{"compound": "Na2CaMgAs2", "space_group": "P-4m2", "method": "BLYP", "remark": "without LO-TO splitting", "highest optical phonon frequency at Γ [1/cm]": 250}